Simulation summary

* the gas-phase dissociative ionization e⁻ + PhCOOH → C7H5O2 (SMILES [O]C(=O)c1ccccc1) + H⁺ + 2 e⁻, parent molecule: benzoic acid: r2SCAN-D4//ωB97X-D3(BJ) thermochemical threshold Eth(0 K) 17.86 eV